Simulation summary

Q: What does r²SCAN+rVV10 give for polar orthorhombic (Pca21) Hf0.5Zr0.5O2 with uncompensated vacancies on 3.12% of the O sites ((111) film at +2% biaxial strain, one quasi-random Hf16Zr16O62 cell) (remark: not checked against measurements)?
A: The a lattice parameter is 5.296 Å, the b lattice parameter is 5.086 Å and the unit-cell dimension along the c axis is 5.077 Å.